{"formula": "quartz (silicon dioxide)", "sg": "P3_221", "case": "(C_O + As_Si) complex", "xc": "HSE06", "remark": "As_Si–C_O(-3) has rearranged away from the named sites; the host may rearrange around As_Si–C_O(-3); As_Si–C_O(-3) may not be converged; As_Si–C_O can rearrange into a lower defect; shallow levels aren't counted", "lowest stable charge [e]": -3}
{"formula": "monoclinic hafnium dioxide", "case": "(Y_Hf + Y_Hf) complex", "xc": "HSE06", "remark": "shallow levels aren't counted", "lowest stable charge [e]": -2}